Computed values

Formula; Space group; Case; Functional; Remark; Result
titanium orthosilicate; I-4; -1.5% biaxial strain in the (001) plane; LDA; doubtful: the cell's symmetry or starting geometry may have kept it from a lower structure; "E(ε) − E(0) 2.485 meV per atom; mean in-plane stress (negative in compression) -1.379 GPa"
SnGeSi; C2/m; -1.6% biaxial strain in the (100) plane; r²SCAN; -; "E(ε) − E(0) 6.196 meV per atom; mean in-plane stress (negative in compression) -2.478 GPa"
half-Heusler PtHfGe; F-43m; +3.6% uniaxial strain along [001], other dimensions held; rSCAN; -; "E(ε) − E(0) 16.25 meV per atom; axial stress under uniaxial loading (tensile positive) 7.308 GPa"
Pb2SnO4; P1; +3% biaxial strain in the (001) plane; r²SCAN+rVV10; -; "E(ε) − E(0) 10.69 meV per atom; mean in-plane stress (negative in compression) 3.211 GPa"
wurtzite boron phosphide; -; +2.25% biaxial strain in the (11-20) plane; LDA; -; "E(ε) − E(0) 15.98 meV per atom; mean in-plane stress (negative in compression) 9.737 GPa"
kawazulite (Bi2Te2Se); -; +5.4% shear strain between [11-20] and [1-100]; r²SCAN+D4; -; "E(ε) − E(0) 8.282 meV per atom; shear stress σs 1.473 GPa"
BeCd2ZnTe4; R3m; +3% biaxial strain in the (0001) plane, other dimensions held; PET-OMAD-S (machine-learned potential); -; "E(ε) − E(0) 15.20 meV per atom; mean in-plane stress (negative in compression) 2.590 GPa"
GaIn3Se2S2; R3m; +1% biaxial strain in the (0001) plane; PET-OMat-S+D3(BJ) (machine-learned potential); -; "E(ε) − E(0) 1.359 meV per atom; mean in-plane stress (negative in compression) 0.854 GPa"
Mg2SrAs2; P-3m1; +1.5% uniaxial strain along [0001]; GGA-PBEsol; -; "E(ε) − E(0) 1.332 meV per atom; axial stress under uniaxial loading (tensile positive) 1.181 GPa"
SrO2; Cmcm; +1.5% uniaxial strain along [001]; r²SCAN+D3(BJ); -; "E(ε) − E(0) 1.861 meV per atom; axial stress under uniaxial loading (tensile positive) 2.277 GPa"
BaS2; I4/mcm; +1.5% biaxial strain in the (001) plane; vdW-DF2; -; "E(ε) − E(0) 3.467 meV per atom; mean in-plane stress (negative in compression) 1.305 GPa"
Al3NiPtRh; P3m1; -1.5% biaxial strain in the (0001) plane; MACE-MPA-0 (machine-learned potential); -; "E(ε) − E(0) 6.240 meV per atom; mean in-plane stress (negative in compression) -5.007 GPa"
monoclinic WO3; P21/c; -3% uniaxial strain along [100]; r²SCAN; -; "E(ε) − E(0) 1.177 meV per atom; axial stress under uniaxial loading (tensile positive) -2.748 GPa"
barium zirconate; I4/mcm; -1.5% biaxial strain in the (001) plane; r²SCAN; doubtful; "E(ε) − E(0) 6.513 meV per atom; mean in-plane stress (negative in compression) -4.735 GPa"
double perovskite NbLa2LiO6; -; +0.5% biaxial strain in the (001) plane; GGA-PBEsol; -; "E(ε) − E(0) 0.313 meV per atom; mean in-plane stress (negative in compression) 0.787 GPa"
Ga2AlPAs2; P3m1; +0.75% biaxial strain in the (0001) plane; r²SCAN; -; "E(ε) − E(0) 1.314 meV per atom; mean in-plane stress (negative in compression) 1.344 GPa"
10H-zinc sulfide; -; -2.4% biaxial strain in the (0001) plane, other dimensions held; r²SCAN; -; "E(ε) − E(0) 14.05 meV per atom; mean in-plane stress (negative in compression) -5.040 GPa"
gallium(II) sulfide; R3m; +1.5% biaxial strain in the (0001) plane; r²SCAN+D4; -; "E(ε) − E(0) 4.250 meV per atom; mean in-plane stress (negative in compression) 2.049 GPa"
zinc-blende magnesium selenide; F-43m; +3% biaxial strain in the (110) plane; PET-OMAD-S (machine-learned potential); -; "E(ε) − E(0) 9.697 meV per atom; mean in-plane stress (negative in compression) 2.062 GPa"
indium monotelluride; R-3m; -0.8% biaxial strain in the (0001) plane; rev-vdW-DF2; -; "E(ε) − E(0) 1.032 meV per atom; mean in-plane stress (negative in compression) -0.467 GPa"
mercuric oxide; P3221; +4.5% biaxial strain in the (11-20) plane; r²SCAN+D3(BJ); -; "E(ε) − E(0) 13.22 meV per atom; mean in-plane stress (negative in compression) 2.738 GPa"
Zn2MgSSe2; I-4m2; +3% biaxial strain in the (100) plane; GGA-PBEsol; -; "E(ε) − E(0) 13.74 meV per atom; mean in-plane stress (negative in compression) 3.297 GPa"
magnesium sesquicarbide; C2/m; +3.6% uniaxial strain along [001]; GGA-PBEsol; -; "E(ε) − E(0) 3.253 meV per atom; axial stress under uniaxial loading (tensile positive) 2.833 GPa"
B19 IrW; -; -1.5% biaxial strain in the (100) plane; PET-OMat-S (machine-learned potential); -; "E(ε) − E(0) 13.24 meV per atom; mean in-plane stress (negative in compression) -9.892 GPa"
rock-salt gallium nitride; -; -2% uniaxial strain along [001]; rSCAN; -; "E(ε) − E(0) 4.284 meV per atom; axial stress under uniaxial loading (tensile positive) -7.380 GPa"
germanium dioxide; Pna21; +1% uniaxial strain along [100]; SevenNet-0 (machine-learned potential); -; "E(ε) − E(0) 0.222 meV per atom; axial stress under uniaxial loading (tensile positive) 0.443 GPa"
cesium hexafluoroaurate; R-3m; +1% biaxial strain in the (0001) plane; r²SCAN+SOC; -; "E(ε) − E(0) 0.433 meV per atom; mean in-plane stress (negative in compression) 0.363 GPa"
ordered GaAs0.5Sb0.5; Cm; -1.5% uniaxial strain along [100]; GGA-PBEsol; -; "E(ε) − E(0) 1.832 meV per atom; axial stress under uniaxial loading (tensile positive) -1.565 GPa"
ZrSe2I2; C2/m; -1% biaxial strain in the (001) plane; rVV10; -; "E(ε) − E(0) 1.364 meV per atom; mean in-plane stress (negative in compression) -0.676 GPa"
ZnCu2Sc3; P4/mmm; +1% uniaxial strain along [110]; MACE-MPA-0 (machine-learned potential); -; "E(ε) − E(0) 0.613 meV per atom; axial stress under uniaxial loading (tensile positive) 1.109 GPa"
Hf2SiO; P63/mmc; +1% biaxial strain in the (0001) plane; PET-OMat-S (machine-learned potential); -; "E(ε) − E(0) 2.209 meV per atom; mean in-plane stress (negative in compression) 2.182 GPa"
Si; Ia-3; +5.4% shear strain between [001] and [110]; MS-B86bl; -; "E(ε) − E(0) 11.74 meV per atom; shear stress σs 3.810 GPa"